DFT results

Formula  Space group  Case  Theory  Remark  Result
reaction Rh(cod)Cp(g) + 69/4 O2(g) → Rh(s) + 13 CO2(g) + 17/2 H2O(g)  -  cod: 1,5-cyclooctadiene  rev-vdW-DF2  this method missed its lab check, putting depositions too far uphill  reaction energy (electronic) -71.82 eV; reaction free energy ΔG(T = 200 °C, p$_i$ = 1 bar for each gas) -73.50 eV; reaction free energy ΔG(T = 300 °C, p$_i$ = 1 bar for each gas) -73.93 eV; reaction free energy ΔG(T = 400 °C, p$_i$ = 1 bar for each gas) -74.38 eV
BN (boron nitride)  F$\bar{4}$3m  Sb$_{B}$, charge +1, 1 unpaired electron, no free-carrier scattering  r2SCAN + T-matrix and Boltzmann transport  this method missed its lab check on dopants that give free carriers; the defect's scattering is probably a little low; leaves out scattering by the defect's spin or reorientation  lattice heat conductivity for 1 × 10¹⁷ defects per cubic centimetre at 300 K 808 W m-1 K-1; lattice thermal conductivity (LTC) with 1 × 10^18 defects/cm^3 at T = 300 K 769 W m-1 K-1; lattice thermal conductivity κ$_l$ (300 K, 1e19 defects/cm³) 607 W m-1 K-1; lattice contribution to the thermal conductivity at 300 K with 1 × 10²⁰ defects per cm³ 260 W m-1 K-1; lattice thermal conductivity (LTC) with 1 × 10^21 defects/cm^3 at T = 300 K 65.3 W m-1 K-1
gas-phase EI fragmentation pathway RuOBr + e⁻ → RuO + Br⁺ + 2e⁻  -  -  ωB97M-V//ωB97X-D3(BJ)  not checked against measurements; a ground state's spin is unsure  thermodynamic energy threshold E$_{thr}$ at 0 K 14.76 eV
InGaZnO$_4$ (amorphous)  -  O atom (bonded to 2 In, 1 Ga and 1 Zn; 2.71 Å from the defect) at an O vacancy holding one H (charge +1; as H on metal; the missing O was bonded to 1 In and 2 Zn; nearest metals Zn at 2.0 Å, In at 2.1 Å, Zn at 2.3 Å, Ga at 2.8 Å and Ga at 3.0 Å)  HSE06 on r2SCAN geometries  such values missed their lab check; a learned potential made the glass  ¹⁷O NMR quadrupolar coupling parameter C_Q 2.56 MHz
aqueous half-reaction [MoF5(OH)]⁻ + e⁻ ⇌ [MoF5(OH)]²⁻  -  -  ωB97M-V/SMD//B3LYP-D4 with no outer waters and a literature proton hydration energy  this method missed its lab check; the method's mean absolute error on like measurements is 0.49 V  E⁰ vs. standard hydrogen electrode 0.37 V
wurtzite ZnO  P63mc  interstitial Cu, charge +1, no free-carrier scattering, 1e20 defects/cm³  PBEsol (partly with r2SCAN force constants) + T-matrix and Boltzmann transport  the same calculation in r2SCAN missed its lab check on dopants that give free carriers; the defect's scattering is probably a little low  κ$_{lat}$ perpendicular to c at 300 K 25.2 W m-1 K-1; κ$_{ph}$(300 K) along c 28.4 W m-1 K-1
Mo–In pair (neutral atoms, isolated)  -  lowest electronic state found, relative to the separate atoms  scalar-relativistic Hartree-Fock  not checked against measurements  interatomic potential at 0.8 Å 592.6 eV; interatomic potential at 0.9 Å 363.1 eV; interatomic potential at 1 Å 232.8 eV; interatomic potential at 1.1 Å 154.9 eV; interatomic potential at 1.2 Å 106.1 eV; interatomic potential at 1.3 Å 73.57 eV
CF$_4$ adsorbate on Ir(111)  -  -  detailed balance with unit sticking on rev-vdW-DF2  this method missed its lab check on binding energies  log10 of the desorption rate constant in s⁻¹ at 200 °C 13.4; log10 of the desorption rate constant in s⁻¹ at 300 °C 13.5; log10 of the desorption rate constant in s⁻¹ at 400 °C 13.5
O$_2$* dissociation into 2 O* on the Al/Ni-terminated NiAl(110) surface  -  -  harmonic transition-state theory on optB88-vdW//rev-vdW-DF2  the same calculation in rev-vdW-DF2 missed its lab check on barriers; it probably has a faster way to split; no saddle, as the path falls straight to the products; a reactant or product has no intact minimum  log10 of the backward rate constant in site⁻¹ s⁻¹ at 300 °C and unit coverages -27.2
non-crystalline Ga-Zn oxide of metal composition Ga:Zn = 2:1  -  O atom (bonded to 4 Ga; 3.64 Å from the defect) at interstitial H (charge -1; as a hydroxyl; nearest metals Ga at 2.4 Å, Ga at 2.4 Å, Ga at 2.5 Å, Ga at 2.5 Å and Ga at 2.6 Å)  HSE06 on r2SCAN geometries  such values missed their lab check; a learned potential made the glass; metals trap two of the electrons, and in HSE06 such forms are almost never as stable as charge +1  ¹⁷O NMR quadrupolar coupling parameter C_Q 4.36 MHz
CaPd$_5$  P6/mmm  (10-11) top surface, current along [-12-10], single crystal with fully diffuse surfaces  r2SCAN + a Boltzmann size-effect model  not checked against measurements; its bulk resistivity comes from a calculation that missed its lab check  resistivity at 295 K for a film thickness of 5 nm 34.8 μΩ-cm; resistivity at 295 K for a film thickness of 10 nm 28.1 μΩ-cm; resistivity at 295 K for a film thickness of 20 nm 24.8 μΩ-cm
a-InGaZnO (In:Ga:Zn = 1:1:4)  -  O atom (bonded to 1 In and 2 Zn; to 2 In and 2 Zn without the defect; 2.49 Å from the defect) at an O vacancy holding one H (charge -1; as H on metal; the missing O was bonded to 1 Ga and 2 Zn; nearest metals Ga at 1.9 Å, Zn at 2.0 Å, Zn at 2.5 Å, Zn at 3.5 Å and Zn at 3.6 Å)  LAK on r2SCAN geometries  such values missed their lab check; a learned potential made the glass; metals trap two of the electrons, and in HSE06 such forms are almost never as stable as charge +1; includes a lasting rearrangement of the glass  ¹⁷O NMR quadrupolar coupling parameter C_Q 4.41 MHz
amorphous SiO2 with 4.1 OH per nm²  -  reaction O-H* + Hf(OiPr)4 → O-Hf(OiPr)3* + iPrOH (Hf(OiPr)4 = tetraisopropoxohafnium) at a full inhibitor layer of bis(dimethylamino)dimethylsilane (bound by SiMe2(NMe2)2 + H* → SiC4H12N* + C2H7N; 2.1 per nm²), 1.45 nm² cell, gas at 10 Pa  transition-state theory on r2SCAN+rVV10  not checked against measurements; an unconfirmed saddle; one patch of a glass that a learned potential made; the slab has a lower form; with estimated vibrations  k$_B$ T² d ln k/dT for the reaction from the adsorbed state at 250 °C 0.90 eV; log10 of the prefactor of the reaction from the adsorbed state in s⁻¹ at 250 °C 13.1; base-10 logarithm of the unimolecular rate constant from the adsorbed state in s⁻¹ at 250 °C 4.5; log10(k_−1/s⁻¹) for the reverse step at 250 °C 6.5; log10 of the reactive sticking probability at 250 °C -7.1
CH$_3$OH/Ru(0001) with 1.3 EtCp nm⁻² preadsorbed  -  1.59 nm² cell  RPBE//rev-vdW-DF2  the same calculation in rev-vdW-DF2 missed its lab check on clean surfaces  ΔE$_{ads}$ (negative for stable adsorption) -0.02 eV
bare buckled-dimer Si(100)-p(2×2) + Cl (1.7 nm⁻²)  -  recoil ejection of SiCl from the surface, kick along the outward normal to the group SiCl as a whole, which has 3 Si-Si bonds to the surface and whose Si lies 1.93 Å below the highest atom, 1.18 nm² cell at 0 K, one trajectory after a recoil of 9.227 eV  r2SCAN molecular dynamics  -  outward normal displacement Δz of SiCl at 9.84 fs 0.51 Å; outward normal displacement Δz of SiCl at 20.49 fs 1.01 Å; outward normal displacement Δz of SiCl at 34.32 fs 1.55 Å; outward normal displacement Δz of SiCl at 50.8 fs 2.07 Å; outward normal displacement Δz of SiCl at 68.78 fs 2.55 Å; outward normal displacement Δz of SiCl at 90.39 fs 3.01 Å
bare TiN(100) surface  -  reaction SiMe3Cl → SiC3H9* + Cl* (SiMe3Cl = chlorotrimethylsilane), 1.16 nm² cell  r2SCAN+rVV10  its electronic state is in doubt  Bader partial charge on the reacting Ti atom in the transition-state structure 1.87 e; Bader partial charge on the reacting N atom in the transition-state structure -1.81 e; Bader partial charge on the reacting Si atom in the transition-state structure 2.76 e; Bader partial charge on the reacting Cl atom in the transition-state structure -0.76 e
Mo((CH3)3CN)2(N(CH3)2)2 adsorbed on Mo(110) precovered with 4.6 H per nm²  -  1.75 nm² cell  rev-vdW-DF2  -  d$_{min}$(Mo_ads-Mo_surf) 2.67 Å; minimum bond length from adsorbed-species nitrogen to surface molybdenum 1.97 Å; intramolecular C–C bond length of the adsorbed species 1.54 Å; longest Mo-N bond length in the adsorbate 2.19 Å; longest C-N bond length in the adsorbate 1.49 Å
Pd$_7$P$_3$  R$\bar{3}$  -  rev-vdW-DF2  not checked against measurements; counts from a falsely ferromagnetic state of an element  heat of formation at 298 K from solid palladium and black phosphorus, with harmonic phonons -0.462 eV per atom
CH$_3$C(CH$_2$)N on the Ni/Si-terminated NiSi(010) surface (b < a < c setting)  -  -  RPBE//rev-vdW-DF2  the same calculation in rev-vdW-DF2 missed its lab check  formation energy taking CH$_4$(g), NH$_3$(g) and H$_2$(g) as reference states 3.25 eV
native copper oxide modeled as Cu$_2$O(100) with 5.6 bridging OH nm⁻²  -  reaction HfCl4 → HfCl3* + Cl* at a full inhibitor layer of butanethiol (bound by BuSH + OH* → C4H9S* + H2O; 5.6 per nm²), less one molecule per cell,, 1.43 nm² cell, gas at 10 Pa  transition-state theory on rev-vdW-DF2//r2SCAN+rVV10  not checked against measurements; a product has no bond to the surface, and might desorb; a surface atom is drawn up, over an unknown barrier; from a constrained structure, not a true saddle; the top may be a constrained point on the way into the layer; with estimated vibrations  log10 of the net rate per site in s⁻¹ at 150 °C, ignoring competing reactions -9.2; log10 of the net rate per site in s⁻¹ at 250 °C, ignoring competing reactions -7.6; log10 of the net rate per site in s⁻¹ at 350 °C, ignoring competing reactions -6.4
alpha-quartz germanium dioxide  -  nearest-neighbor Vac$_{O}$–H$_{i}$ pair, charge 0, spin 1/2, about C1 symmetry, nucleus: Ge with 3 O at 1.79 to 1.81 Å, with the most spin  DD-PBE0 on HSE06 geometries  this charge is never the stable one  ⁷³Ge quadrupolar coupling constant 36.7 MHz; Voronoi spin population of the atom 0.394 electrons
a-InGaZnO (In:Ga:Zn = 1:3:2)  -  O atom (neighbours Ga at 1.88 Å (which has 5 O), Ga at 2.10 Å (5 O), In at 2.27 Å (6 O), In at 2.36 Å (4 O); 1.99 Å from the defect) at an O vacancy holding one H (charge -1; as H on metal; the missing O was bonded to 1 In, 1 Ga and 2 Zn; nearest metals Ga at 1.5 Å, Zn at 1.9 Å, Zn at 2.6 Å, In at 2.7 Å and Ga at 3.6 Å)  LAK ΔSCF on r2SCAN geometries  not checked against measurements; a learned potential made the glass; it may ionize in a larger cell; metals trap two of the electrons, and in HSE06 such forms are almost never as stable as charge +1; without the cell's charged background, about 0.2 eV higher per unit of positive charge  ΔE$_B$(O 1s) with respect to the pristine-film O average -1.19 eV
AlN  P63mc  ordered alloy with Cd on 1 of 8 Al sites, wurtzite structure, neutral Al7CdN8 cell of symmetry P3m1, in shear on (10-10) along [-12-10], other stresses relaxed  DFT (r2SCAN)  not checked against measurements; earlier instabilities weren't tested  ideal shear strength (ISS) taken as the first peak in true stress 15.9 GPa; engineering shear strain γ at the ideal shear strength 24.5 %; solute-induced relative change in the ideal shear strength (ISS) of the host -20.1 %
gaseous Cr(C6H6)2  -  from the crystal with space group Pa-3, 4 formula units per primitive cell  r2SCAN on an unrelaxed geometry taken from a crystal  -  energy of the S = 1 state relative to the S = 0 state 146 kJ/mol; energy of the S = 2 state relative to the S = 0 state 383 kJ/mol
unmodified ($\bar{1}$11) face of monoclinic-phase HfO$_2$  -  etch step *Hf + *OH + HF(g) → *Hf-F + H2O(g) (HF turning OH into H2O; once the site has reacted with 1 HF), 1.31 nm² cell  HSE06-D3(BJ)//r2SCAN+rVV10  not checked against measurements  E$_{ads}$ before reaction (negative = bound) -0.67 eV; ΔE (separated reactants → separated products) -0.22 eV; ΔE$_{rxn}$ (separated reactants → adsorbed products, before desorption) -1.06 eV; product desorption energy 0.84 eV
the gas-phase reaction Si(CH3)3(OCH(CH2N(CH3)2)(CH3)) → CH3CHCHN(CH3)CH3 + Si(CH3)3(OH)  -  -  PBE0-D3(BJ)  -  ν$_{imag}$ of the transition state (magnitude) 1791 cm^-1; TS C···H distance (bond cleavage) 1.312 Å; TS C···O distance (bond cleavage) 2.024 Å; O···H distance in the TS geometry (bond making) 1.347 Å
gas-phase dissociation GaCl2(NEtMe)⁺ → GaCl2 + NEtMe⁺ (rearranged)  -  -  ωB97M-V//ωB97X-D3(BJ)  not checked against measurements  ΔE$_{diss}$(0 K) 0.05 eV
gas-phase ion-pair dissociation e⁻ + BOI → BO⁻ + I⁺ + e⁻  -  -  B2GP-PLYP-D3(BJ)//ωB97X-D3(BJ)  not checked against measurements  thermodynamic energy threshold E$_{thr}$ at 0 K 11.41 eV
Wulff-shaped particle of tetragonal (P42/nmc) Hf0.5Zr0.5O2  -  bare, from bulk and surface energies alone  LDA on r2SCAN+rVV10 geometries  the same calculation in r2SCAN+rVV10 missed its lab check; rough under about 2 nm  equivalent sphere diameter below which it is more stable than the monoclinic (P21/c) phase (at that phase's density) 0.62 nm
gaseous SiOBr  -  name: bromooxosilicon  PBE0-D3(BJ)//ωB97X-D3(BJ)  not checked against measurements  IE_v 10.06 eV; vertical electron affinity 2.57 eV; EA (adiabatic) 3.12 eV; vertical detachment energy of the anion 3.59 eV
clean α-Al$_2$O$_3$(0001) slab  -  F atom (bonded to Al of the surface; one of 2 alike) of reacted SiF2 (split into Si (on O) and 2 × F (on Al)), coverage 0.73 per nm²  r2SCAN ΔSCF on r2SCAN+rVV10 geometries  its lab check passed, but had no case like this; other products may be lower  F 1s BE (vs. E$_{vac}$ of the adsorbate-free surface, one-point calibration to experiment) 688.91 eV
WC  P-6m2  WC-type structure, in shear on (10-10) along [-12-10], other stresses relaxed  DFT (r2SCAN)  -  W-C bond length (most elongated bond of this type) under a shear strain of 17.5% 2.270 Å; W-C bond length (most elongated bond of this type) under a shear strain of 21% 2.285 Å; W-C bond length (most elongated bond of this type) under a shear strain of 24.5% 2.300 Å; W-C bond length (most elongated bond of this type) under a shear strain of 28% 2.312 Å; W-C bond length (most elongated bond of this type) under a shear strain of 31.5% 2.323 Å